| formula | system | theory | remark | result |
|---|---|---|---|---|
| a free-standing (111) film of 5 cation layers cut from monoclinic (P21/c) HfO2 | with 1 NH3 taken up on each face per 49 Å² cell | r²SCAN+rVV10 | not checked against measurements; sensitive to the arrangement of H; the k-mesh can miss a band edge | E_vac − E_VBM averaged over both surfaces 6.05 eV; χ (mean of both faces) 1.40 eV; calculated band-gap energy (counting any surface states) 4.65 eV |
| freestanding (100)-oriented tetragonal ZrO2 (P42/nmc) thin film with a thickness of 3 cation layers | indexed on a 3.6 × 3.6 × 5.2 Å cell, bare | one-shot HSE06 on r²SCAN+rVV10 orbitals and geometries | not checked against measurements; the film left that phase as it relaxed, and what it became depends on the search; the k-mesh can miss a band edge | ionisation potential referenced to the higher of the two faces' vacuum levels 8.38 eV; ionisation energy on the lower-vacuum-level side 8.29 eV; electron affinity (EA) at the higher-vacuum-level face 2.80 eV; χ (surface with lower E_vac) 2.72 eV; calculated band-gap energy (counting any surface states) 5.58 eV |
| unsupported 5-cation-layer Hf0.5Zr0.5O2 (111) slab cleaved from the monoclinic P21/c phase | Hf and Zr in alternate planes, with 4 × (O replaced by 2 F) on each face per 49 Å² cell | one-shot HSE06 on r²SCAN+rVV10 orbitals and geometries | this method missed its lab check; the k-mesh can miss a band edge | ionisation energy I from bulk Ev at the face with higher E_vac 10.60 eV; ionisation potential from the bulk valence band maximum at the lower-vacuum-level face 10.39 eV |
| 2-cation-layer CeO2(111) slab (fluorite, Fm-3m) in vacuum | bare | HSE06 on r²SCAN+rVV10 geometries | this method missed its lab check; the k-mesh can miss a band edge | ionization energy from the bulk VBM averaged over both surfaces 7.30 eV |
| unsupported (001) thin film of I41/amd anatase TiO2 with a thickness of 6 metal-atom layers | 2×2 cell, with 1 NH3 taken up on each face per 57 Å² cell | one-shot HSE06 on r²SCAN+rVV10 orbitals and geometries | this method missed its lab check; sensitive to the arrangement of H; the k-mesh can miss a band edge | ionization energy from the bulk VBM averaged over both surfaces 8.80 eV |
| free-standing α-Al2O3(01-12) slab (corundum, R-3c) with 7 cation layers | indexed on a 4.8 × 4.8 × 13.0 Å cell, bare | r²SCAN+rVV10 | the same calculation in HSE06 missed its lab check; the k-mesh can miss a band edge | ionisation energy I from bulk Ev at the face with higher E_vac 9.19 eV; ionisation potential from the bulk valence band maximum at the lower-vacuum-level face 7.31 eV |
| free-standing (0001) film of 4 cation layers cut from layered hexagonal (P63/mmc) AlN | indexed on a 3.3 × 3.3 × 4.1 Å cell, bare | one-shot HSE06 on r²SCAN+rVV10 orbitals and geometries | not checked against measurements; the k-mesh can miss a band edge | E_vac − E_VBM averaged over both surfaces 6.38 eV; χ (mean of both faces) 1.61 eV; calculated band-gap energy (counting any surface states) 4.77 eV |
| freestanding rutile-type SnO2 (P42/mnm) nanosheet with (100) faces and a thickness of 8 cation layers | bare | one-shot HSE06 on r²SCAN+rVV10 orbitals and geometries | this method missed its lab check; the k-mesh can miss a band edge | ionization energy from the bulk VBM averaged over both surfaces 9.26 eV |
| cubic MgO (100) slab model (rock salt, Fm-3m, 7 cation layers, no substrate) | 3×3 cell, bare, doped with 1 Ca for Mg per 79 Å² cell, dopants in the middle layers | one-shot HSE06 on r²SCAN+rVV10 orbitals and geometries | not checked against measurements; the k-mesh can miss a band edge | E_vac − E_VBM averaged over both surfaces 6.26 eV; χ (mean of both faces) 1.16 eV; calculated band-gap energy (counting any surface states) 5.10 eV |
| a free-standing (11-20) film of 10 cation layers cut from wurtzite (P63mc) GaN | bare | one-shot HSE06 on r²SCAN+rVV10 orbitals and geometries | this method missed its lab check; the k-mesh can miss a band edge | ionization energy from the bulk VBM averaged over both surfaces 6.62 eV |